First-principles data

r2SCAN+rVV10 predicts that an isolated slab with 6 metal-atom layers built from bulk P21/c HfO2 in the (001) orientation (2×1 cell, bare, doped with 1 Ca for Hf and 1 O vacancy per 53 Å² cell, dopants in the middle layers) (remark: not checked against measurements) has a solution energy (taking up rock-salt CaO and giving off monoclinic HfO2) of 1.791 eV per Ca and a magnitude of the change on doping in the vacuum-level step of 0.28 eV.